1. Mo3B2 [P4/mbm], at 300 K: DFT-r2SCAN cubic forces at classical thermal displacements percent of harmonic 11, four phonon percent of heat carrying phonons scattering 4, tunnelling percent of conductivity 0.00
2. CuMn4AlSe8 [F-43m]: DFT-r2SCAN highest phonon frequency 319 cm-1, mean phonon frequency 155 cm-1, Debye temperature of the mean phonon frequency 297 K, widest phonon gap 61 cm-1, zero point energy 28.8 meV/atom, isochoric specific heat at 298 K 0.351 J/(g K)
3. La₃CuGeS₇ [P6₃, No. 173], 300 K: DFT-r2SCAN cubic forces at classical thermal displacements percent of harmonic 18, four phonon percent of heat carrying phonons scattering 4, tunnelling percent of conductivity 6
4. Mn2VS6 [C2/m], at 300 K: r²SCAN+rVV10 frequency below which heat is carried in 100 nm grains (50%) 62 cm-1, frequency below which heat is carried in 100 nm grains (90%) 169 cm-1
5. Ba₃Al₂P₄ [C2/c, No. 15], electrons as charge carriers: r²SCAN + spin-orbit coupling Seebeck coefficient at 300 K (doping 1e+18 per cm³) -556 μV/K, Seebeck coefficient at 300 K (doping 1e+19 per cm³) -359 μV/K, Seebeck coefficient at 300 K (doping 1e+20 per cm³) -173 μV/K, Seebeck coefficient at 300 K (doping 1e+21 per cm³) -55 μV/K
6. LaAl₂Ge₂ [P3̄m1, No. 164]: DFT-r2SCAN electron phonon coupling lambda 0.38, three lowest branches share of lambda 39 %, superconducting temperature 0.16 K, superconducting temperature anisotropic 0.20 K, superconducting temperature by McMillan's formula 0.19 K, superconducting temperature by Allen and Dynes formula 0.20 K
7. InAl₂As₃ [Cc, No. 9]: r²SCAN and r²SCAN+rVV10 static dielectric constant 12
8. MgAl₂Te₂Se₂ [C2, No. 5], electrons as charge carriers: r²SCAN + spin-orbit coupling highest power factor over relaxation time (300 K) 5.7 ×10¹⁰ W/(m K² s), highest power factor over relaxation time (600 K) 22 ×10¹⁰ W/(m K² s), highest power factor over relaxation time (900 K) 44 ×10¹⁰ W/(m K² s)
9. NaBaBO3 [C2/m]: DFT-r2SCAN rms displacement along one axis at 298 K (Na) 0.113 Å, rms displacement along one axis at 298 K (Ba) 0.090 Å, rms displacement along one axis at 298 K (B) 0.086 Å, rms displacement along one axis at 298 K (O) 0.113 Å
10. InAlP₂ [P4̄m2, No. 115], 300 K: DFT-r2SCAN lattice thermal conductivity (a) 42 W/(m K), lattice thermal conductivity (b) 42 W/(m K), lattice thermal conductivity (c) 28 W/(m K)
11. CsNdHgSe₃ [Cmcm, No. 63], 300 K: r²SCAN+rVV10 lattice thermal conductivity within one 100 nm grain (a) 1.1 W/(m K), lattice thermal conductivity within one 100 nm grain (b) 0.34 W/(m K), lattice thermal conductivity within one 100 nm grain (c) 0.80 W/(m K)
12. LaTiSbO6 [P-31c]: DFT-r2SCAN highest polar longitudinal frequency 714 cm-1
13. AuSbS₂ [C2/c, No. 15]: r²SCAN+rVV10 and r²SCAN strongest infrared line 257 cm-1, strongest infrared line's intensity 141 km/mol, total infrared intensity 653 km/mol, highest polar longitudinal frequency 347 cm-1
14. Mg₂Ti₃O₈ [C2/m, No. 12]: DFT-r2SCAN energy above hull 62 meV/atom, cohesive energy 6.29 eV/atom, density 3.77 g/cm³
15. Cu₂CdSiTe₂Se₂ [Fmm2, No. 42], electrons as charge carriers: HSE06 + spin-orbit coupling Seebeck coefficient at 300 K (doping 1e+18 per cm³) -320 μV/K, Seebeck coefficient at 300 K (doping 1e+19 per cm³) -153 μV/K, Seebeck coefficient at 300 K (doping 1e+20 per cm³) -48 μV/K
16. Y₂GeO₅ [P2₁/c, No. 14]: DFT-r2SCAN rms displacement along one axis at 298 K (Y) 0.067 Å, rms displacement along one axis at 298 K (Ge) 0.064 Å, rms displacement along one axis at 298 K (O) 0.085 Å
17. mullite-type PbAlO(BO₃): DFT-r2SCAN strongest infrared line 1248 cm-1, strongest infrared line's intensity 1792 km/mol, total infrared intensity 6445 km/mol, highest polar longitudinal frequency 1361 cm-1
18. Na₂S [Pnma, No. 62], p-type conduction: HSE06 + spin-orbit coupling Seebeck coefficient at 300 K (doping 1e+18 per cm³) 618 μV/K, Seebeck coefficient at 300 K (doping 1e+19 per cm³) 421 μV/K, Seebeck coefficient at 300 K (doping 1e+20 per cm³) 240 μV/K, Seebeck coefficient at 300 K (doping 1e+21 per cm³) 125 μV/K
19. Ge₂SeS [Pmc2₁, No. 26]: DFT-r2SCAN powder d 21.3 pm/V, largest d with pump and harmonic polarised alike 52.3 pm/V, Miller ratio 0.017 pm/V
20. Sb2SeS2 [R-3m], electrons: r²SCAN + spin-orbit coupling (remark: The undoped crystal's own electrons and holes change the coefficient by 10 μV/K or more up to 10¹⁸ per cm³ at 600 K and up to 10¹⁹ at 900 K, and the second set's often at heavier doping and lower temperature too. Those values hang on the gap, and on giving electrons and holes the same relaxation time. r2SCAN usually makes a gap too narrow. HSE06 gives these bands a gap of 0.76 eV) Seebeck coefficient at 300 K (doping 1e+18 per cm³) -373 μV/K, Seebeck coefficient at 300 K (doping 1e+19 per cm³) -191 μV/K, Seebeck coefficient at 300 K (doping 1e+20 per cm³) -54 μV/K
21. RuAsTe [P21/c], at 600 K: DFT-r2SCAN cubic forces at classical thermal displacements percent of harmonic 17, four phonon percent of heat carrying phonons scattering 7, tunnelling percent of conductivity 2
22. Mg₂HfTiN₄ [P2/m, No. 10]: r²SCAN + spin-orbit coupling (remark: The undoped crystal's own electrons and holes change the coefficient by 10 μV/K or more up to 10¹⁸ per cm³ at 900 K, and the second set's often at heavier doping and lower temperature too. Those values hang on the gap, and on giving electrons and holes the same relaxation time. r2SCAN usually makes a gap too narrow. HSE06 gives these bands a gap of 1.54 eV) undoped Seebeck coefficient (best conducting, 600 K) -182 μV/K, undoped Seebeck coefficient (best conducting, 900 K) -140 μV/K, undoped Seebeck coefficient (second, 600 K) -13 μV/K, undoped Seebeck coefficient (second, 900 K) -57 μV/K, undoped Seebeck coefficient (third, 600 K) -298 μV/K, undoped Seebeck coefficient (third, 900 K) -167 μV/K
23. B2 TiBe, electrons as charge carriers: HSE06 + spin-orbit coupling Seebeck coefficient at 300 K (doping 1e+18 per cm³) 25 μV/K, Seebeck coefficient at 300 K (doping 1e+19 per cm³) 25 μV/K, Seebeck coefficient at 300 K (doping 1e+20 per cm³) 26 μV/K, Seebeck coefficient at 300 K (doping 1e+21 per cm³) 29 μV/K
24. KLi₂(OH)₃ [P2₁/m, No. 11]: r²SCAN+rVV10 isochoric specific heat at 298 K 1.32 J/(g K)